{"formula": "Y3ZrO", "sg": "Pm-3m, cubic", "case": "neutral oxygen-site vacancy, 40-atom supercell", "xc": "r2SCAN", "mean outward relaxation of the nearest neighbours around the defect [Å]": 0.112, "maximum host-atom displacement [Å]": 0.112}
{"formula": "ZrV2Ru3", "sg": "P4/mmm, tetragonal", "xc": "mBEEF", "remark": "doubtful: it includes the strain energy of another functional's geometry", "formation energy [eV/atom]": -0.4}
{"formula": "HfPd5In4(110) surface", "sg": "P4/mmm, tetragonal", "case": "9.4-Å-thick slab", "xc": "BEEF-vdW", "remark": "doubtful", "density of states N(E) averaged over approximately EF ± 0.2 eV [states/eV per atom]": 0.433}
{"formula": "Sc6Ir5Pt(010) surface", "sg": "Cmmm, orthorhombic", "case": "19.9-Å-thick slab", "xc": "mBEEF", "density of states N(E) averaged over approximately EF ± 0.2 eV [states/eV per atom]": 0.562}
{"formula": "VPt3S8", "sg": "P-3m1, trigonal", "case": "substitutional bismuth impurity at the platinum site (site 1 of 2), on 1 of 9 sublattice sites", "xc": "HSE06+D3(BJ)", "energy of substitution [eV]": 1.9}
{"formula": "Sr2Ag2PBi", "sg": "P3m1", "case": "(11-20) surface, 6.9 Å film", "xc": "N12", "theoretical band gap [eV]": 1.0}
{"formula": "Co2Ni(110) surface", "sg": "I4/mmm, tetragonal", "case": "8.6-Å-thick slab", "xc": "PBEsol", "density of states N(E) averaged over approximately EF ± 0.2 eV [states/eV per atom]": 1.277, "spin polarization P close to the Fermi level [%]": -74.25, "maximum site-projected spin moment [μB]": 1.913}
{"formula": "Ni3ZnSi2", "sg": "P6/mmm", "case": "neutral Zn vacancy, 36-atom cell", "xc": "r2SCAN", "mean outward relaxation of the nearest neighbours around the defect [Å]": 0.004, "maximum host-atom displacement [Å]": 0.067}
{"formula": "SrNiAs2(100) surface", "sg": "Cmcm, orthorhombic", "case": "8.7-Å-thick slab", "xc": "PBEsol", "work function [eV]": 3.6}
{"formula": "SrAuO2", "sg": "C2/m", "case": "neutral O vacancy (5-fold site), 24-atom cell", "xc": "PBEsol", "theoretical widest DOS gap near the Fermi level EF [eV]": 1.370, "theoretical occupied-unoccupied gap [eV]": 1.370}
{"formula": "La2Co5IrRh4", "sg": "C2/m, monoclinic", "xc": "MACE-MPA-0 (machine-learned potential)", "V/N [Å³/atom]": 16}
{"formula": "Cr2O3", "sg": "Immm", "case": "(010) surface, 5.8 Å film", "xc": "r2SCAN", "remark": "not the ground state", "⟨dNN⟩ [Å]": 1.947, "z_max − z_min of the slab's atomic positions [Å]": 4.298, "minimum interatomic distance [Å]": 1.904}
{"formula": "Ru2Si(100) surface", "sg": "C2/m, monoclinic", "case": "9.7-Å-thick slab", "xc": "HSE06", "work function [eV]": 4.1}
{"formula": "Mo3S2Se4", "sg": "Cm, monoclinic", "case": "two-dimensional crystal, layer number N = 1", "xc": "HSE06+D3(BJ)", "remark": "doubtful", "E_vac − E_CBM [eV]": 3.7}
{"formula": "La4RuIr(010) surface", "sg": "Cmmm, orthorhombic", "case": "14.2-Å-thick slab", "xc": "HSE06", "theoretical band gap [eV]": 0.0}
{"formula": "V5P3", "sg": "P63/mcm, hexagonal", "xc": "PBEsol", "density of states N(E) averaged over approximately EF ± 0.4 eV [states/eV per atom]": 0.875}
{"formula": "RhCo", "sg": "P3m1", "xc": "HSE06", "density of states N(E) averaged over approximately EF ± 0.4 eV [states/eV per atom]": 0.465, "spin polarization P close to the Fermi level [%]": -33.96, "maximum site-projected spin moment [μB]": 2.424}
{"formula": "WPt9In2", "sg": "P4/mmm, tetragonal", "case": "neutral platinum-site vacancy (site 2 of 4), 24-atom supercell", "xc": "LDA", "density of states N(E) averaged over approximately EF ± 0.4 eV [states/eV per atom]": 0.529}
{"formula": "β-MoGe2(100) surface", "case": "9.9-Å-thick slab", "xc": "HSE06", "work function [eV]": 4.7}
{"formula": "Ti8Ge4AlSnPb2", "sg": "C2/m, monoclinic", "xc": "AM05", "density of states N(E) averaged over approximately EF ± 0.4 eV [states/eV per atom]": 0.638}
{"formula": "U2Ir2Sn", "sg": "P4/mbm", "xc": "BEEF-vdW", "magnetic moment [Bohr magnetons per atom]": 0.6}
{"formula": "Pb4S2SeTe", "sg": "Pm, monoclinic", "case": "neutral lead-site vacancy (next to 1 S, 4 Se and 1 Te), supercell size: 32 atoms, reference: pure elements", "xc": "LDA", "remark": "doubtful: it includes the strain energy of another functional's geometry", "formation energy [eV]": 2.3}
{"formula": "Sc6SiAs2Se3", "sg": "C2/m, monoclinic", "xc": "r2SCAN", "lattice parameter a [Å]": 16.92, "lattice constant b [Å]": 3.859, "unit-cell edge length c [Å]": 7.774}
{"formula": "CuAu5Sn4", "sg": "I4, tetragonal", "xc": "PBEsol", "formation energy [eV/atom]": -0.1}
{"formula": "SnLa2PbO6", "sg": "R3", "xc": "rMS-RPBEl", "theoretical band gap [eV]": 3.0}
{"formula": "Pt3B", "sg": "P2221", "xc": "r2SCAN+SOC", "density of states N(E) averaged over approximately EF ± 0.4 eV [states/eV per atom]": 0.461}
{"formula": "Sr2TaNbO7", "sg": "Amm2, orthorhombic", "xc": "r2SCAN", "formation energy [eV/atom]": -3.3}
{"formula": "Sr3CaZr4O12", "sg": "Pm", "xc": "rSCAN", "remark": "doubtful: it includes the strain energy of another functional's geometry", "ΔE_mix vs. Pnma SrZrO3 and Pnma CaZrO3 [meV per atom]": 7.012}
{"formula": "Pt2SSe2Te", "sg": "Cm, monoclinic", "xc": "r2SCAN+D3(BJ)", "lattice parameter a [Å]": 12.28, "lattice constant b [Å]": 3.762, "unit-cell edge length c [Å]": 12.68, "cell angle beta (conventional cell) [degrees]": 117.5}
{"formula": "Ni2P2O7", "sg": "C2/m", "case": "(110) surface, 14.9 Å film", "xc": "BEEF-vdW", "remark": "not the ground state", "maximum site-projected spin moment [μB]": 1.656}
{"formula": "rutile SnO2", "sg": "P42/mnm, tetragonal", "case": "substitutional sodium impurity at the tin site, 25% Na-doped", "xc": "TASK", "theoretical widest DOS gap near the Fermi level EF [eV]": 2.363, "theoretical occupied-unoccupied gap [eV]": 0.000, "observed": "undoped SnO2 (rutile, P42/mnm): band gap 3.54 eV (298 K, direct)"}
{"formula": "Cu2BiSbS2F4", "sg": "Amm2, orthorhombic", "xc": "vdW-DF-cx", "remark": "doubtful: it relaxed to a cell whose proportions differ from the given one's by over 8%", "effective mass of electrons [m_e]": 0.42}